Calculated properties

With binary-encounter-Bethe (BEB) theory on G0W0 levels//ωB97X-D3(BJ), we obtain for gaseous GeF3Cl (name: chlorotrifluorogermane) (remark: not checked against measurements) a total electron-impact ionization cross section at 200 eV of 7.59 Å², a total electron-impact ionization cross section at 500 eV of 4.81 Å² and a total electron-impact ionization cross section at 1000 eV of 3.01 Å².